Calculated properties

LaNi2P2(100) (I4/mmm, tetragonal), 4.0 Å film by GGA-PBE => mean distance to the nearest neighbour 2.349 Å, distance between the film's outermost nuclei 2.048 Å, shortest distance between two atoms 2.235 Å
arsenic trisulfide (P21/c, monoclinic) by HSE06@PBE => calculated band gap 2.35 eV; vs experimental value: band gap = 2.5 eV (monoclinic)
CdAl2HfO6(11-20) (P-3m1, trigonal), 5.1 Å film by MACE-MPA-0 (machine-learned potential) => surface energy 0.78 J/m2
AlGaN2 (P-4m2) by r2SCAN+D3(BJ) => energy of formation -1.17 eV/atom
BiSbTe3 (R3m) by PBE+D3(BJ) (remark: doubtful: the gap is so narrow that the bands may be crossed or inverted) => calculated band gap 0.08 eV
Sc2Pt(001) (Pnma, orthorhombic), 16.5 Å film by GGA-PBEsol => density of states within about 0.4 eV of the Fermi level 1.040 states/eV per atom
In2Sb4Se6Te3, atomically thin sheet by r²SCAN => mean distance to the nearest neighbour 2.811 Å, height between the outermost atoms 7.174 Å, lattice constant a 4.108 Å, lattice constant b 21.29 Å, mean distance from In to its 6 nearest neighbours 2.913 Å
Hf2ZrC3(10-10) (P-3m1, trigonal), 8.6 Å film by GGA-PBE => work function 3.88 eV
rutile hafnium oxide by GGA-PBEsol => lattice constant a 4.825 Å, lattice constant c 3.213 Å
germanium nitride, (0001)-oriented film, about 8 Å thick, with P for the outermost N by PBE0@PBE => calculated band gap 2.81 eV
WTiO4 (Pmma, orthorhombic) by LDA => calculated band gap 0.00 eV
SiGeP2Br2 (C2, monoclinic) by rev-vdW-DF2 (remark: doubtful: the cell and its end members may not have kept one structure) => energy of mixing from SiPBr and GePBr in the Ima2 structure -29.81 meV/atom